r2SCAN gives SnRh2BaGe [I4mm, #107] a 11 component of the elastic stiffness tensor in Voigt notation of 135 GPa, a 12 component of the elastic stiffness tensor in Voigt notation of 63.3 GPa, a 13 component of the elastic stiffness tensor in Voigt notation of 46.3 GPa, a 33 component of the elastic stiffness tensor in Voigt notation of 57.0 GPa, a 44 component of the elastic stiffness tensor in Voigt notation of 45.0 GPa and a 66 component of the elastic stiffness tensor in Voigt notation of 59.6 GPa.

r2SCAN gives Er2Mo3O10(SeO3)2·H2O [P2_1/m, #11] a 11 component of the elastic stiffness tensor in Voigt notation of 138 GPa, a 12 component of the elastic stiffness tensor in Voigt notation of 50.5 GPa, a 13 component of the elastic stiffness tensor in Voigt notation of 40.4 GPa, a 22 component of the elastic stiffness tensor in Voigt notation of 212 GPa, a 23 component of the elastic stiffness tensor in Voigt notation of 41.7 GPa and a 33 component of the elastic stiffness tensor in Voigt notation of 125 GPa.

r2SCAN gives Y2IrPtGa4 [Amm2] a 44 component of the elastic stiffness tensor in Voigt notation of 39.1 GPa, a 55 component of the elastic stiffness tensor in Voigt notation of 60.2 GPa and a 66 component of the elastic stiffness tensor in Voigt notation of 84.8 GPa.

r2SCAN+U gives Ge3MoF9 [Cc] a 11 component of the elastic stiffness tensor in Voigt notation of 21.2 GPa, a 12 component of the elastic stiffness tensor in Voigt notation of 4.3 GPa, a 13 component of the elastic stiffness tensor in Voigt notation of 3.6 GPa, a 22 component of the elastic stiffness tensor in Voigt notation of 26.4 GPa, a 23 component of the elastic stiffness tensor in Voigt notation of 17.9 GPa and a 33 component of the elastic stiffness tensor in Voigt notation of 24.4 GPa.

r2SCAN+rVV10 gives C30H28N2NiS4 [P-1, #2] a 24 component of the elastic stiffness tensor in Voigt notation of 2.7 GPa, a 25 component of the elastic stiffness tensor in Voigt notation of 1.4 GPa, a 26 component of the elastic stiffness tensor in Voigt notation of 1.8 GPa, a 34 component of the elastic stiffness tensor in Voigt notation of 0.2 GPa, a 35 component of the elastic stiffness tensor in Voigt notation of 1.7 GPa and a 36 component of the elastic stiffness tensor in Voigt notation of 2.8 GPa.

r2SCAN+rVV10 predicts that ZnGaAlTe2Se2 [P1] has a 11 component of the elastic stiffness tensor in Voigt notation of 59.2 GPa, a 12 component of the elastic stiffness tensor in Voigt notation of 28.9 GPa, a 13 component of the elastic stiffness tensor in Voigt notation of 33.4 GPa, a 22 component of the elastic stiffness tensor in Voigt notation of 60.9 GPa, a 23 component of the elastic stiffness tensor in Voigt notation of 32.3 GPa and a 33 component of the elastic stiffness tensor in Voigt notation of 65.5 GPa.

r2SCAN+rVV10 predicts that C26H28CdN4O8 [P-1] has a 44 component of the elastic stiffness tensor in Voigt notation of 7.0 GPa, a 55 component of the elastic stiffness tensor in Voigt notation of 9.8 GPa, a 66 component of the elastic stiffness tensor in Voigt notation of 4.6 GPa, a 14 component of the elastic stiffness tensor in Voigt notation of -1.1 GPa, a 15 component of the elastic stiffness tensor in Voigt notation of 1.7 GPa and a 16 component of the elastic stiffness tensor in Voigt notation of -1.8 GPa.

r2SCAN predicts that Zn2ZrGe2 [Cmcm, #63] has a 11 component of the elastic stiffness tensor in Voigt notation of 206 GPa, a 12 component of the elastic stiffness tensor in Voigt notation of 76.1 GPa, a 13 component of the elastic stiffness tensor in Voigt notation of 67.9 GPa, a 22 component of the elastic stiffness tensor in Voigt notation of 143 GPa, a 23 component of the elastic stiffness tensor in Voigt notation of 76.8 GPa and a 33 component of the elastic stiffness tensor in Voigt notation of 203 GPa.